Calculated properties

crystal & space group & system & method & remark & result \\
\hline
orthorhombic Sc$_7$Hf$_{16}$TiN$_{16}$ & Fmmm, orthorhombic & - & r2SCAN & - & density 10.27 g/cm³; energy above competing phases 131 meV/atom; cohesive energy 6.86 eV/atom; states at Fermi level 0.42 per eV per atom \\
monoclinic NaSr$_2$IO$_6$ & P2$_1$/c, monoclinic & - & r²SCAN+rVV10 & - & magnetic moment 0.0 μB per atom \\
YNiBC & P4/nmm & (001) surface, no spin & r2SCAN & - & work function 2.9 eV \\
monoclinic NdGaGe$_2$O$_7$ & P2$_1$/c, monoclinic & - & HSE06 & 4f levels left out & calculated least direct gap 5.16 eV \\
hexagonal Nb$_2$Mo$_2$AlC$_3$ & P6$_3$/mmc, hexagonal & - & LDA & - & bulk modulus 249 GPa \\
rhombohedral In$_3$Te$_2$(01$\bar{1}$8) surface & R$\bar{3}$m, rhombohedral & - & r²SCAN+rVV10 & - & work function 4.3 eV \\
La5Ru19As12 & P-62m & - & r2SCAN & - & volume 17 Å³ per atom \\
tetragonal Ti$_2$ZnIn & P4/mmm, tetragonal & - & PBEsol & - & density 6.89 g/cm³; energy above competing phases 2 meV/atom; states at Fermi level 1.00 per eV per atom \\
rhombohedral PdGe$_{64}$ & R$\bar{3}$m, rhombohedral & Cl at an interstitial site ($\mathrm{Cl_{i}}$) & r2SCAN & with the framework broken & binding energy of one added Cl atom -1.41 eV \\
monoclinic BiScO$_4$ & P2/c, monoclinic & - & r²SCAN+rVV10 & - & calculated band gap 1.6 eV \\
CrB-type WB & - & dilute-limit Si incorporation & r2SCAN & - & heat of solution of Si 1.62 eV; heat of solution of Si at saturation 2.07 eV; change of volume by one atom of Si 7.6 Å³ \\
Y2ReAl3 & P63/mmc & - & r²SCAN+rVV10 & - & volume 19 Å³ per atom \\
AgTe$_2$Tm & P-3m1 & (10-11) surface plane & r²SCAN+rVV10 & - & surface energy 0.5 J/m² \\
Cu2ZnO4 & I41/amd & (103) surface & r²SCAN+U+rVV10 & - & surface energy 1.1 J/m² \\
tetragonal MgCdSn$_2$As$_4$(100) surface & I$\bar{4}$, tetragonal & - & r2SCAN & - & surface energy 0.7 J/m² \\
monoclinic Sr$_3$CaHf$_4$O$_{12}$ & Pm, monoclinic & neutral missing O atom ($\mathrm{v_{O}}$), O-rich & r2SCAN & - & formation energy 7.1 eV \\
orthorhombic Ba$_4$InTaO$_8$ & Cmmm, orthorhombic & - & r2SCAN & - & shear modulus 53 GPa; Young's modulus 137 GPa \\
monoclinic Li$_3$PaS$_4$ & P2/c, monoclinic & - & r²SCAN+rVV10 & - & electron effective mass 16.44 electron masses \\
LiTi2Cl6 & P-31m & (0001) surface & r²SCAN+rVV10 & - & surface energy 0.1 J/m² \\
tetragonal In$_2$TeO$_6$(101) surface & P4$_2$/mnm, tetragonal & - & r2SCAN & - & surface energy 1.4 J/m² \\
triclinic Ho$_2$CuGe$_4$O$_{12}$ & P$\bar{1}$, triclinic & - & r²SCAN+rVV10 & - & formation energy -2.3 eV per atom \\
tetragonal CuZn$_2$AlS$_4$ & I$\bar{4}$2m, tetragonal & - & r2SCAN & - & magnetic moment 0.0 μB per atom \\
hexagonal TaNi$_6$Al & P6$_3$/mmc, hexagonal & Zn at an interstitial site ($\mathrm{Zn_{i}}$) & r2SCAN & with one Ni atom pushed out of its site & voltage for one added Zn atom -2.11 V; volume that one added Zn atom takes up 19.8 Å³ \\
Al2Cu4Ce & Pnma, No. 62 & - & r2SCAN & - & volume 15 Å³ per atom \\
hexagonal TbZnGe(10$\bar{1}$4) surface & P6$_3$/mmc, hexagonal & - & r2SCAN & - & work function 4.0 eV \\
orthorhombic Na$_3$La$_2$(BO$_3$)$_3$ & Amm2, orthorhombic & - & r2SCAN & - & formation energy -2.9 eV per atom \\
orthorhombic YCoAl$_2$ & Cmcm, orthorhombic & - & r²SCAN+rVV10 & - & calculated band gap 0.0 eV \\
hexagonal GaMoN$_2$ & P6$_3$mc, hexagonal & - & r2SCAN & - & density 7.42 g/cm³; energy above competing phases 383 meV/atom; cohesive energy 4.73 eV/atom; states at Fermi level 0.36 per eV per atom \\
orthorhombic Sm$_3$SbO$_7$ & Cmcm, orthorhombic & - & r2SCAN & - & formation energy -3.2 eV per atom \\
Sr2MgZr3O9 & P4/mmm & - & r²SCAN+rVV10 & - & formation energy -3.3 eV per atom \\
tetragonal Ag$_2$BeSnSe$_4$ & I$\bar{4}$, tetragonal & - & r²SCAN+rVV10 & - & density 5.68 g/cm³; energy above competing phases 15 meV/atom; cohesive energy 3.50 eV/atom \\
hexagonal Mg$_2$InN & P6$_3$/mmc, hexagonal & neutral missing In atom ($\mathrm{v_{In}}$), In-rich & r2SCAN & - & formation energy 0.4 eV \\